DFT results

TaRuCo2 (space group No. 123), +2.4% strain along [100], no Poisson relaxation | BEEF-vdW | density of states within about 0.2 eV of the Fermi level: 1.117 states/eV per atom | mean Fermi velocity: 2.983 10⁵ m/s | energy relative to the unstrained cell: 7.759 meV/atom | uniaxial stress, positive in tension: 7.955 GPa
Al4N2PSb (space group Amm2) | GGA-PBEsol | density of states within about 0.2 eV of the Fermi level: 0.260 states/eV per atom
VRhTe (space group No. 216) | WC | density of states within about 0.2 eV of the Fermi level: 1.331 states/eV per atom | mean Fermi velocity: 1.692 10⁵ m/s | spin polarisation near the Fermi level: 99.96 % | largest spin moment on one atom: 1.853 μB
MnCo2Ge (space group Fm-3m), -2% biaxial strain in the (111) plane | HISS | density of states within about 0.2 eV of the Fermi level: 0.446 states/eV per atom | spin polarisation near the Fermi level: -54.52 % | largest spin moment on one atom: 4.103 μB [expt.: unstrained MnCo2Ge (Fm-3m): ordered moment 3.61 μB (for Mn, spin moment, neutron scattering)]
Mn8Cr (space group No. 139) | MS1 (remark: doubtful) | density of states within about 0.2 eV of the Fermi level: 1.030 states/eV per atom | spin polarisation near the Fermi level: 4.79 % | largest spin moment on one atom: 0.862 μB
PtNO2F6 (space group No. 65), at 4 GPa | rev-vdW-DF2 | density of states within about 0.2 eV of the Fermi level: 0.660 states/eV per atom | spin polarisation near the Fermi level: -62.75 % | largest spin moment on one atom: 0.437 μB
Hf3Sn (space group P63/mmc), on the lattice of Ti3Sn | r²SCAN | density of states within about 0.2 eV of the Fermi level: 0.609 states/eV per atom
PtCo2 (space group Fd-3m) | BEEF-vdW | density of states within about 0.2 eV of the Fermi level: 1.483 states/eV per atom | spin polarisation near the Fermi level: -83.05 % | shear modulus (Hill average): 70.23 GPa | Young's modulus (Hill average): 188.4 GPa | elastic constant C11: 270.7 GPa | elastic constant C12: 161.8 GPa